First-principles data

crystal	symmetry	functional	density of states within about 0.4 eV of the Fermi level [states/eV per atom]
Si3C2Ge	P63mc	LDA	0.255